DFT results

With r2SCAN, we obtain for Sc-site Re (ReSc) in C-type Sc2O3 (Wyckoff 8a site, 6-fold coordinated by O, mean neighbour distance 2.12 Å) a d_min(Re–O), q = 0 of 2.12 Å, a magnitude of the Re displacement from its lattice site for defect charge 0 of 0.00 Å, a d_min(Re–O), q = -1 of 2.15 Å, a magnitude of the Re displacement from its lattice site for defect charge -1 of 0.18 Å, a d_min(Re–O), q = -2 of 2.19 Å and a magnitude of the Re displacement from its lattice site for defect charge -2 of 0.32 Å.